DFT results

At the HSE06 hybrid DFT level, a titanium-on-copper substitution (TiCu) in 3R-CuLaO2 (site fraction 1/8) shows a substitutional energy of -0.5 eV.
According to DFT (PBEsol), a tellurium-on-sulfur substitution (TeS) (site 4 of 4) in AgS2 (space group No. 9) (site fraction 1/24) has a substitutional energy of 0.4 eV.
At the DFT (PBEsol) level, a rhodium-on-niobium substitution (RhNb) in Nb3Se4 (space group No. 176) (site fraction 1/12) shows a substitutional energy of 1.7 eV.
At the SevenNet-l3i5 (machine-learned potential) level, an oxygen-on-nitrogen substitution (ON) in GaCa3N (space group No. 221) (site fraction 1/7) shows a substitutional energy of -4.0 eV.
According to r2SCAN+rVV10, a magnesium-on-indium substitution (MgIn) (site 3 of 4) in Al3In4As2Sb5 (space group No. 8) (site fraction 1/12) has a substitutional energy of 0.1 eV.
According to BLYP, a gold-on-zinc substitution (AuZn) in Zn2La13 (space group No. 2) (site fraction 1/4) (remark: doubtful: it includes the strain energy of another functional's geometry) has a substitutional energy of -0.8 eV.
At the r2SCAN meta-GGA level, Na substituting for Ti in ramsdellite TiO2 (space group Pnma) (1 in 8) shows a substitutional energy of 10.7 eV.
At the r2SCAN+rVV10 level, a nitrogen-on-sulfur substitution (NS) in ordered Cs2S0.5Se0.5 (space group No. 166) (site fraction 1/4) shows a substitutional energy of 5.5 eV.
At the r2SCAN-L level, a tin-on-antimony substitution (SnSb) in Al2In2P3Sb (space group No. 160) (site fraction 1/4) (remark: doubtful: it includes the strain energy of another functional's geometry) shows a substitutional energy of 0.5 eV.
At the r2SCAN+SOC level, a selenium-on-antimony substitution (SeSb) (next to 1 Al and 3 In) in AlIn5As4Sb2 (space group No. 1) (site fraction 1/4) (remark: doubtful: it includes the strain energy of another functional's geometry) shows a substitutional energy of -0.4 eV.
According to r2SCAN+rVV10, a molybdenum-on-titanium substitution (MoTi) (site 2 of 2) in Ti3La4O12 (space group No. 148) (site fraction 1/6) has a substitutional energy of 4.6 eV.
At the HSE06 hybrid DFT level, a chlorine-on-fluorine substitution (ClF) (site 1 of 3) in a sheet of In3SeF7 (site fraction 1/21) shows a substitutional energy of 1.5 eV.
According to r2SCAN+SOC, a lithium-on-niobium substitution (LiNb) in A15 Nb3Si (site fraction 1/24) has a substitutional energy of 0.9 eV.
According to optPBE-vdW, a bismuth-on-tin substitution (BiSn) in GeSi3C3Sn (space group No. 6) (site fraction 1/4) (remark: doubtful: it includes the strain energy of another functional's geometry) has a substitutional energy of 1.1 eV.
According to vdW-DF2, an indium-on-cadmium substitution (InCd) in cadmium difluoride (space group No. 136) (site fraction 1/8) (remark: doubtful: it includes the strain energy of another functional's geometry) has a substitutional energy of 0.3 eV.
According to DFT (PBEsol), a lutetium-on-strontium substitution (Lu_Sr) in alpha-VSr2O4 (site fraction 1/10) has a substitutional energy of -0.7 eV.
At the DFT (PBEsol) level, a lead-on-niobium substitution (PbNb) in fergusonite lanthanum orthoniobate (space group No. 15) (site fraction 1/4) shows a substitutional energy of 8.7 eV.
At the r2SCAN meta-GGA level, Si substituting for Ge in Ag2GeSSe2 (space group Cmc21) (1 in 6) shows a substitutional energy of -0.7 eV.
At the PET-MAD-S 1.6 (machine-learned potential) level, a tin-on-antimony substitution (SnSb) (site 1 of 2) in ordered AlAs0.6Sb0.4 (space group No. 8) (site fraction 1/6) shows a substitutional energy of 1.5 eV.
At the HSE06 hybrid DFT level, Cr substituting for V (next to 1 Rh and 13 V) in V7Rh (space group I4/mmm) (1 in 28) (remark: doubtful: it includes the strain energy of another functional's geometry) shows a substitutional energy of 1.0 eV.
According to SCAN+rVV10, a nickel-on-magnesium substitution (NiMg) in calcium titanate-type magnesium aluminium oxide (site fraction 1/6) (remark: doubtful: it includes the strain energy of another functional's geometry) has a substitutional energy of 4.0 eV.
At the DFT (PBEsol) level, a silicon-on-aluminum substitution (SiAl) in Al2Co3Mo3 (space group No. 155) (site fraction 1/8) shows a substitutional energy of -0.1 eV.
According to DFT (PBEsol), an iodine-on-selenium substitution (ISe) (site 2 of 2) in SnCdCu2SSe3 (space group No. 8) (site fraction 1/12) has a substitutional energy of 0.6 eV.
According to r2SCAN+SOC, a palladium-on-rhodium substitution (Pd_Rh) in CoRh4V4 (space group No. 139) (site fraction 1/12) (remark: doubtful: it includes the strain energy of another functional's geometry) has a substitutional energy of 0.6 eV.